Computed values

| crystal | symmetry | theory | mean atomic volume [Å^3/atom] |
|---|---|---|---|
| CaHOF | Pmn21 | DFT-LDA | 11.5 |